DFT results

formula  space group  case  method  remark  surface energy σ [J m-2]
Nb₂Co₂In (100)  P4/mbm  10.5 Å film  r²SCAN+rVV10  -  2.58
Mg₂ZnO₃ (010)  Ama2  4.0 Å film  r²SCAN+D3(BJ)-ATM  -  1.07
AgSn (110)  I4/m  15.0 Å film  r2SCAN meta-GGA  -  0.44
LaPt₂Zn₂ (100)  I4/mmm  4.0 Å film  r²SCAN+SOC  doubtful: it includes the strain energy of another functional's geometry  1.24
MoNi₂Cu (110)  P4/mmm  3.7 Å film  HSE06 hybrid DFT  doubtful: it includes the strain energy of another functional's geometry  2.28
Hf₂ZrC₂N (11-20)  P-3m1  8.1 Å film  HSE06 hybrid DFT  doubtful: it includes the strain energy of another functional's geometry  3.54
KO3Br  R3m  (11-20) surface, 8.9 Å film  r2SCAN meta-GGA  -  0.20
AuZn (001)  P2₁3  10.0 Å film  vdW-DF3-opt1  doubtful: it includes the strain energy of another functional's geometry  1.03
CoNi₂Cu₂Al₅ (110)  P4mm  8.2 Å film  r²SCAN+rVV10  doubtful: it includes the strain energy of another functional's geometry  1.78
CrRuIrGa (110)  F-43m  8.4 Å film  BEEF-vdW  not the ground state; doubtful: it includes the strain energy of another functional's geometry  2.18
MgHgS₂ (11-20)  R-3m  3.9 Å film  WC  -  0.30
LaIrZn (11-20)  P-6m2  8.6 Å film  r2SCAN meta-GGA  -  1.06
SrRhO₆At (11-20)  P312  5.4 Å film  DFT (PBEsol)  -  0.68
CaYPt₂ (110)  Fm-3m  12.1 Å film  optB88-vdW  doubtful: it includes the strain energy of another functional's geometry  1.21
CaNi₂SiAs (100)  I4mm  6.0 Å film  r2SCAN meta-GGA  -  1.31
AuAsTe (010)  Cm  10.0 Å film  PET-OMAD-S (machine-learned potential)  -  0.82
Ca3ZrPd4  P4/mmm  (110) surface, 9.6 Å film  DFT (PBEsol)  -  0.93
NbRu₂Al (110)  P4/mmm  8.7 Å film  r²SCAN+rVV10  doubtful: it includes the strain energy of another functional's geometry  2.71
Ni₃Sn (100)  I4/mmm  7.5 Å film  r²SCAN+rVV10  -  2.17
Zr₂InN (001)  Cmcm  4.6 Å film  r2SCAN meta-GGA  -  1.31
Gd₂CCl (11-20)  R-3m  5.5 Å film  r2SCAN meta-GGA  -  1.18
Sc6In2O  Fm-3m  (111) surface, 10.3 Å film  DFT (PBEsol)  -  1.38
NbMo (100)  P4/nmm  6.8 Å film  PET-OMAD-S (machine-learned potential)  -  2.67
Sc₂PdCu₂ (100)  P4/mbm  13.7 Å film  DFT (PBEsol)  -  1.47
K2NiF4-type Ca₂SiO₄ (100)  I4/mmm  5.3 Å film  DFT (PBEsol)  -  1.34
AgCu₄ (110)  I4/mmm  7.5 Å film  DFT (PBEsol)  -  1.54
In₃SbS₆ (010)  P2₁/m  3.8 Å film  HSE06 hybrid DFT  doubtful: it includes the strain energy of another functional's geometry  0.20
Heusler TiFe₂Si (110)  -  4.0 Å film  DFT (PBEsol)  doubtful  2.73
LaInOSe2  P4/nmm  (100) surface, 8.2 Å film  r²SCAN+D4  doubtful: it includes the strain energy of another functional's geometry  0.59
ScZrRuCo (110)  F-43m  11.2 Å film  DFT-LDA  doubtful: it includes the strain energy of another functional's geometry  2.20
Pd₅Te (100)  Cmmm  8.1 Å film  TM  doubtful: it includes the strain energy of another functional's geometry  1.59
RuCo₂GeSi₂ (110)  P4mm  4.1 Å film  HSE06 hybrid DFT  doubtful: it includes the strain energy of another functional's geometry  1.28